DFT results

According to optB88-vdW//rev-vdW-DF2, HCHO adsorbed on the (0001) face of ruthenium after preadsorption of 1.9 C5H4CH3 groups per nm² (cell cross-section 1.59 nm^2) (remark: the same calculation in rev-vdW-DF2 missed its lab check on clean surfaces; the clean surface's cell may differ in width) has a change in adsorption energy from the clean surface (positive if weaker) of 0.02 eV.
At the transition-state theory with Eckart tunneling on PW6B95-D3(BJ)//ωB97X-D3(BJ) level, the gas-phase protolysis NbH3Cp2 + CH3OH → NbH3(CH3O)Cp + CpH (remark: the same calculation in ωB97M-V missed its lab check on rates) shows a log10 of the rate constant in cm³ molecule⁻¹ s⁻¹ (100 °C, high-pressure limit) of -35.2, a log10 of the rate constant in cm³ molecule⁻¹ s⁻¹ (200 °C, high-pressure limit) of -30.7, a log10 of the rate constant in cm³ molecule⁻¹ s⁻¹ (300 °C, high-pressure limit) of -27.7 and a log10 of the rate constant in cm³ molecule⁻¹ s⁻¹ (400 °C, high-pressure limit) of -25.6.
According to transition-state theory on HSE06-D3(BJ)//r2SCAN+rVV10, the reaction PH2C(CH3)3(g) → PHC(CH3)3* + H* (dissociative adsorption; PHC(CH3)3 goes to the In atom and H to the Sb atom) at two bonded surface atoms (bare In and bare Sb) on clean InSb(110) surface (periodic surface cell, 1.80 nm²) (remark: r2SCAN+rVV10 missed its lab check on barriers) has a log10 of the rate constant of crossing the barrier in s⁻¹ (from the adsorbed state, 300 °C) of -0.9, a log10 of the rate constant of crossing the barrier in s⁻¹ (from the adsorbed state, 400 °C) of 1.1 and a log10 of the rate constant of crossing the barrier in s⁻¹ (from the adsorbed state, 500 °C) of 2.7.
At the optB88-vdW//rev-vdW-DF2 level, the reaction HCl* → Cl* + H* on Si-terminated MnP-type RhSi(011) (axes b < a < c) precovered with 8.8 Cl per nm² (cell cross-section 1.58 nm^2) (remark: the same calculation in rev-vdW-DF2 missed its lab check on clean surfaces' barriers; the saddle has no imaginary mode on a rigid slab; it binds differently on the clean surface) shows an energy of the transition state less that on the clean surface, both relative to the gas of 0.54 eV.
According to r2SCAN on r2SCAN+rVV10 geometries, a P atom (bonded to 3 Cl, and to Ti of the surface) of intact adsorbed PCl3 on pristine C54 TiSi2(001) (adsorbed at a surface density of 0.64 × 10¹⁴ per cm²) (remark: the thin slab distorts; the surface is metastable, as it has a lower form; at best metastable, as a reacted form is lower) has a Bader charge of P (ground state) of 1.22 e, a Bader charge of P (with the core hole, counting its charge) of 0.35 e and an adsorbate's gain of Bader electrons with the core hole (which overstates the charge transfer) of 1.09.
According to ωB97X-D3(BJ), the product complex of the gas-phase protolysis Ni(Me-amd)2 + HCOOH → Ni(Me-amd)(HCOO) + HMe-amd (singlet; HMe-amd: N,N'-dimethylacetamidine, Me-amd: N,N'-dimethylacetamidinate) has an entropy at 298 K and 1 bar relative to the separated reactants of -165.6 J/(mol K) and a total Hirshfeld charge on the first reactant's atoms of 0.28 e.
According to HISS, iron on the gallium site with added hydrogen near the interface of a-SiO2 on a-InGaZnO4 (a-InGaZnO4 side of interface 1, d = 2.6 Å) (remark: one site in one model; shallow levels aren't counted; includes a wider rearrangement of the stack) has a stable charge with the Fermi level at the VBM of amorphous InGaZnO4 of 3 e and a stable charge with the Fermi level at the CBM of amorphous InGaZnO4 of 0.00 e.
According to LAK on r2SCAN geometries, an O atom (bonded to 4 Zn; 2.85 Å from the defect) at interstitial H (charge +1; as a hydroxyl; nearest metals Zn at 2.3 Å, In at 2.5 Å, In at 2.5 Å, In at 2.7 Å and In at 2.8 Å) in amorphous In-Zn oxide (In:Zn = 1:3) (remark: such values missed their lab check; a learned potential made the glass) has a quadrupole coupling C_Q of ¹⁷O of -1.43 MHz.
According to BEEF-vdW on rescaled rev-vdW-DF2 geometries, outward F diffusion at NiSi(010) (Ni/Si termination) (axis convention b < a < c, the least-bound F of an adlayer with θ(F) = 5.2 nm⁻² (3 per cell), other F atoms remaining on the surface, hop from the preferred site 2.15–4.3 Å deep to the preferred site 0–2.15 Å deep) (remark: not checked against measurements; a whole plane shifted sideways, so it may depend on the slab's size) has an overall barrier (without zero-point energy) of 0.84 eV.
According to PBEsol on HSE06 geometries, a niobium–nitrogen defect pair (Nb(Hf)–N(i)) in monoclinic hafnium dioxide (P21/c) (charge -1, spin 1/2, about C1 symmetry, nucleus: O with 3 Hf at 2.14 to 2.24 Å and 1 Nb at 2.23 Å, 2.23 Å from the atom with the most spin) (remark: this charge is never the stable one) has an isotropic ¹⁷O hyperfine coupling a of 0.47 MHz, an axial ¹⁷O hyperfine coupling b (A∥ = a + 2b) of -4.36 MHz, a quadrupole coupling eQVzz/h of ¹⁷O of -1.00 MHz and a net spin on the atom (in its Voronoi cell) of 0.044 electrons.
According to r2SCAN+rVV10, the band of the antisymmetric deformation of CH3 bonded to O (6 modes per cell) at the reacting site after the step O-H* + Si(nPr)(OMe)3 → O-Si(OMe)3* + C3H8 on amorphous SiO2 with 4.1 OH/nm² (supercell cross-section 1.5 nm²) (remark: not checked against measurements; one small patch, and a learned potential made the glass; the product may have lower forms) has an infrared intensity (per cell, field normal to the surface) of 13 km/mol.
At the optB86b-vdW on r2SCAN geometries level, Fe migration by the vacancy mechanism in HfC (Fm-3m) (on Hf's site, paired with a vacancy of Hf) (remark: not checked against measurements) shows a solute-vacancy binding energy (positive if they attract) of 1.23 eV.